Cl_Si in NiSi2(111) (Si termination, depth 1.4 Å), Cl moves off-site on relaxation by rev-vdW-DF2 (remark: this method missed its lab check on pure metals; metastable, as the impurity lies over 1 eV lower away from the site) => reaction energy for substituting Cl for Si, consuming HCl(g) and yielding ½ H2(g) and Si(s) 2.81 eV, energy of segregation from the corresponding site 4.6 Å deep to this site (negative if favorable) -0.03 eV
Al in place of one Co atom 4.1 Å below the Al/Co-terminated CoAl(110) surface by r2SCAN+rVV10 on rescaled rev-vdW-DF2 geometries (remark: the same calculation in rev-vdW-DF2 missed its lab check on pure metals; the slab may have a lower magnetic state) => substitution energy ΔE_sub (Al source: solid Al, Co sink: bulk ferromagnetic Co) 1.74 eV
In replacing one Rh atom at a depth of 0.8 Å in Si-terminated RhSi(011) (MnP structure), indium atom shifts off its nominal site on relaxing, crystal axes b < a < c by RPBE on rescaled rev-vdW-DF2 geometries (remark: the same calculation in rev-vdW-DF2 missed its lab check on pure metals) => reaction energy of In-for-Rh substitution by InH3 gas, with 3/2 H2(g) and solid Rh as by-products -0.10 eV
Ga-substituted W(100) (one host atom replaced in the top layer) by BEEF-vdW on rescaled rev-vdW-DF2 geometries (remark: the same calculation in rev-vdW-DF2 missed its lab check on pure metals) => reaction energy of Ga-for-W substitution by GaH3 gas, with 3/2 H2(g) and solid W as by-products -2.78 eV, energy of segregation from the corresponding site 4.6 Å deep to this site (negative if favorable) -2.58 eV
substitutional Sn at the Ru site 4.3 Å below the Al-terminated RuAl(100) surface by RPBE on rescaled rev-vdW-DF2 geometries (remark: the same calculation in rev-vdW-DF2 missed its lab check on pure metals) => substitutional energy of Sn at the Ru site (reference states: crystalline α-Sn and Ru) 1.34 eV
Cl in place of one Al atom 4.3 Å below the Al/Rh-terminated RhAl(110) surface by rev-vdW-DF2 (remark: this method missed its lab check on pure metals) => reaction energy for substituting Cl for Al, consuming HCl(g) and yielding ½ H2(g) and Al(s) 5.85 eV
Cu in place of one Mo atom 0.7 Å below the Mo(111) surface by r2SCAN+rVV10 on rescaled rev-vdW-DF2 geometries (remark: the same calculation in rev-vdW-DF2 missed its lab check on pure metals) => formation energy of substitutional Cu on the Mo site (referenced to the elemental solids) 0.35 eV
B on Ta's site in amorphous Ta50Si20N30, mean over sites by RPBE on r2SCAN geometries (remark: not checked against measurements; a learned potential made the glass) => substitutional defect formation energy (bulk B and bulk Ta reservoirs) 1.74 eV
P incorporated at one Si lattice site in the uppermost plane of the Si-terminated (111) facet of C54 TiSi2, lattice constants ordered a < b < c by RPBE on rescaled rev-vdW-DF2 geometries (remark: the same calculation in rev-vdW-DF2 missed its lab check on pure metals; the clean surface is partly reconstructed) => reaction energy of P-for-Si substitution by PH3 gas, with 3/2 H2(g) and solid Si as by-products -0.48 eV, energy of segregation from the corresponding site 4.4 Å deep to this site (negative if favorable) -0.37 eV
Si in place of one W atom 1.2 Å below the Si-terminated tetragonal WSi2(112) surface, Si moves off-site on relaxation by r2SCAN+rVV10 on rescaled rev-vdW-DF2 geometries (remark: the same calculation in rev-vdW-DF2 missed its lab check on pure metals) => formation energy of substitutional Si on the W site (referenced to the elemental solids) 3.09 eV, energy of segregation from the corresponding site 5.1 Å deep to this site (negative if favorable) -0.93 eV
F in place of one N atom 2.4 Å below the N-terminated ε-TaN(10-11) surface by r2SCAN+rVV10 on rescaled rev-vdW-DF2 geometries (remark: the same calculation in rev-vdW-DF2 missed its lab check on pure metals; magnetic, but relaxed without spin; metastable, as the impurity lies over 1 eV lower away from the site) => substitution energy (F taken from gaseous HF minus ½ H2, N returned to gaseous NH3 minus 3/2 H2) 3.21 eV, energy of segregation from the corresponding site 4.8 Å deep to this site (negative if favorable) -0.34 eV
Al in place of one Ir atom 3.5 Å below the Si-terminated IrSi(011) surface, axes b < a < c by RPBE on rescaled rev-vdW-DF2 geometries (remark: the same calculation in rev-vdW-DF2 missed its lab check on pure metals; a whole plane shifted sideways, so it may depend on the slab's size) => formation energy of substitutional Al on the Ir site (referenced to the elemental solids) 0.33 eV
P in place of one Ti atom 3.8 Å below the Si/Ti-terminated Ti5Si3(0001) surface by rev-vdW-DF2 (remark: this method missed its lab check on pure metals) => reaction energy of P-for-Ti substitution by PH3 gas, with 3/2 H2(g) and solid Ti as by-products 1.57 eV
substitutional Mo at the Si site 2.1 Å below the Sc-terminated ScSi(010) surface, axes c < a < b, Mo relaxes off the site by BEEF-vdW on rescaled rev-vdW-DF2 geometries (remark: the same calculation in rev-vdW-DF2 missed its lab check on pure metals; a host atom moved far off its site) => formation energy of substitutional Mo on the Si site (referenced to the elemental solids) 2.63 eV, energy of segregation from the corresponding site 5.4 Å deep to this site (negative if favorable) -0.54 eV
substitutional In at the Nb site 3.3 Å below the Si-terminated NbSi2(10-12) surface by rev-vdW-DF2 (remark: this method missed its lab check on pure metals) => reaction energy of In-for-Nb substitution by InH3 gas, with 3/2 H2(g) and solid Nb as by-products 1.73 eV, energy of segregation from the corresponding site 4.1 Å deep to this site (negative if favorable) -0.35 eV
Hf in place of one Rh atom in the top plane of the Rh(110) surface by rev-vdW-DF2 (remark: this method missed its lab check on pure metals) => formation energy of substitutional Hf on the Rh site (referenced to the elemental solids) -2.79 eV, energy of segregation from the corresponding site 5.2 Å deep to this site (negative if favorable) -0.29 eV